MS0 run on LiZrCu2Au2 (Imm2, #44) (remark: doubtful: the cell and its end members may not have kept one structure) finished: energy of mixing from LiZrCu4 and LiZrAu4 in the F-43m structure = -89.48 meV/atom